| Crystal | Symmetry | System | Method | Remark | Result |
|---|---|---|---|---|---|
| La2NBr2F | Ibam, orthorhombic | Mg dopant on a La site (MgLa) | r²SCAN with HSE06 band edges | - | ZPL energy for electron capture by the 0 charge state 2.79 eV; Franck-Condon shift dFC for capture of an electron by a center of charge 0 0.86 eV; average phonon energy ⟨ħω⟩ for electron trapping at a defect of charge 0 48 meV; lower limit of the Huang-Rhys parameter for electron capture at q = 0 17.9; classical barrier for electron capture by multiphonon emission at a center of charge 0 1.09 eV; vertical emission energy for radiative electron capture by the 0 state 1.93 eV |
| NaDySe2 | R-3m, rhombohedral | Zr dopant on a Dy site (ZrDy) | r²SCAN+rVV10 with HSE06 band edges | further charges may be stable | zero-phonon line (ZPL) for hole capture at q = 0 1.92 eV; structural relaxation energy after a defect of charge 0 captures a hole 0.36 eV; ⟨ħω⟩ (h⁺ capture, initial q = 0) 22 meV; lower bound to the Huang-Rhys S factor for hole capture at a centre in charge state 0 16.6; ΔEb (classical, nonradiative hole capture, q = 0) 1.68 eV; peak emission energy Eem for hole capture at charge 0 (if radiative) 1.56 eV |